A surface W atom (bonded to 10 W, and to Cl and Hf of the adsorbate; level with the adsorbate-free surface's top heavy atom) beside reacted HfCp2Cl2 (split into C10H9ClHf (on W), H (on W) and Cl (on W)) on bare W(110) slab (coverage 0.88 per nm²) was studied in RPBE ΔSCF on r2SCAN+rVV10 geometries (remark: its lab check passed, but had no case like this; other products may be lower), where its core-level W 4f7/2 binding energy (from the Fermi level, calibrated to one measured line) equals 31.23 eV and its core-level W 4f7/2 binding-energy shift (relative to the substrate's own line) equals -0.16 eV.